We ran DFT-r2SCAN on sulfur incorporated on the tellurium sublattice (site 1 of 2) in ordered CdSe0.6Te0.4 (space group Cm) (1 out of 6) and found that its ΔE_sub is -0.58 eV. When tungsten incorporated on the magnesium sublattice in antifluorite magnesium methanide (1 out of 32) is calculated with MACE-MPA-0 (machine-learned potential), the ΔE_sub is -0.38 eV. We ran DFT-r2SCAN on cobalt incorporated on the ruthenium sublattice in NiRu2Mo (space group P4/mmm) (1 out of 16) and found that its ΔE_sub is 0.10 eV. We ran DFT-HSE06 on barium incorporated on the potassium sublattice (6-fold site) in PtK4P2 (space group R-3m) (1 out of 16) (remark: doubtful: a missing or small moment may come from starting with too little spin, or none) and found that its ΔE_sub is -1.40 eV. We ran DFT-PBEsol on tellurium incorporated on the arsenic sublattice (next to 1 Ga and 3 In) in GaIn6As3Sb4 (space group P1) (1 out of 6) (remark: doubtful) and found that its ΔE_sub is -0.01 eV. We ran DFT-HSE06 on silver incorporated on the rhodium sublattice (11-fold site) in Rh5ZrSi (space group P4/mmm) (1 out of 20) (remark: doubtful: it includes the strain energy of another functional's geometry) and found that its ΔE_sub is 1.14 eV. When Se substituting for Te (site 1 of 3) in Cd2Hg2STe3 (space group Pmm2) (1 in 12) is calculated with r2SCAN+SOC (remark: doubtful: it includes the strain energy of another functional's geometry), the ΔE_sub is -0.23 eV. When Hf substituting for Zr (next to 12 Zr) in MgZr3 (space group P4/mmm) (1 in 27) is calculated with DFT-PBEsol, the ΔE_sub is -0.07 eV. We ran vdW-DF-C09 on sulfur incorporated on the selenium sublattice in Al2GeSe (space group I-42d) (1 out of 10) (remark: doubtful: it includes the strain energy of another functional's geometry) and found that its ΔE_sub is -0.44 eV. When nitrogen incorporated on the selenium sublattice (next to 2 Pd and 1 Sn) in SnPdSe4 (space group C2/m) (1 out of 24) is calculated with r2SCAN+D3(BJ), the ΔE_sub is 3.36 eV. We ran SevenNet-l3i5 (machine-learned potential) on Y substituting for Sc in Sc2MnS4 (space group I41/amd) (1 in 8) (remark: not the ground state) and found that its ΔE_sub is -0.29 eV. When chlorine incorporated on the boron sublattice in Ni2PdB (space group Cmcm) (1 out of 6) is calculated with r2SCAN+SOC (remark: doubtful: it includes the strain energy of another functional's geometry), the ΔE_sub is 2.88 eV. We ran BEEF-vdW on nickel incorporated on the platinum sublattice in AuPt (space group R-3m) (1 out of 16) and found that its ΔE_sub is 0.29 eV. When Ta substituting for Zn in wurtzite ZnSe (space group P63mc) (1 in 24) is calculated with DFT (LDA) (remark: doubtful: it includes the strain energy of another functional's geometry), the ΔE_sub is 3.86 eV. We ran DFT-PBEsol on iron incorporated on the copper sublattice in Cu4AgDy (space group F-43m) (1 out of 16) (remark: doubtful) and found that its ΔE_sub is 0.86 eV. When copper incorporated on the silver sublattice (14-fold site) in Sn2Ag6Sr (space group P4/mmm) (1 out of 24) is calculated with GAM (remark: doubtful: it includes the strain energy of another functional's geometry), the ΔE_sub is 0.25 eV. We ran DFT-HSE06 on bismuth incorporated on the sulfur sublattice (site 2 of 10) in InZn3AgS5 (space group P1) (1 out of 20) and found that its ΔE_sub is 3.32 eV. We ran DFT-r2SCAN on V substituting for W (next to 5 S and 1 Te) in a sheet of W2S3Te (1 in 12) and found that its ΔE_sub is -0.25 eV. We ran DFT-r2SCAN on tantalum incorporated on the molybdenum sublattice in AlPd6Mo (space group P4/mmm) (1 out of 4) and found that its ΔE_sub is -2.08 eV. We ran DFT (LDA) on germanium incorporated on the antimony sublattice in InCu4Sb (space group F-43m) (1 out of 4) (remark: doubtful: it includes the strain energy of another functional's geometry) and found that its ΔE_sub is -0.04 eV. We ran DFT (LDA) on vanadium incorporated on the tungsten sublattice in WZr3N6 (space group Cmc21) (1 out of 4) (remark: doubtful: it includes the strain energy of another functional's geometry) and found that its ΔE_sub is 0.07 eV. We ran PET-OMat-S (machine-learned potential) on sulfur incorporated on the chlorine sublattice in Ba4As2ClI (space group P2/m) (1 out of 4) and found that its ΔE_sub is 1.30 eV. We ran r2SCAN+D3(BJ)-ATM on sulfur incorporated on the nitrogen sublattice (next to 3 Ca, 2 Hf and 1 Zr) in Zr2HfCa3N6 (space group C2/m) (1 out of 18) and found that its ΔE_sub is 0.32 eV. We ran DFT-r2SCAN on hafnium incorporated on the magnesium sublattice in MgGeP2 (magnesium germanium diphosphide) (space group I-42d) (1 out of 8) and found that its ΔE_sub is 1.40 eV.